DFT results

When Pa2SrO6 (P-3m1) is calculated with r²SCAN, the clamped-ion permittivity ε∞ computed with the r2SCAN functional is 4.77.
When KSbF6 (P-31c) is calculated with r²SCAN, the clamped-ion permittivity ε∞ computed with the r2SCAN functional is 1.78.
When AuLiCl2 (R-3m) is calculated with r²SCAN, the clamped-ion permittivity ε∞ computed with the r2SCAN functional is 3.75.
We ran r²SCAN on CsAgCl2 (I4/mcm) and found that its clamped-ion permittivity ε∞ computed with the r2SCAN functional is 2.86.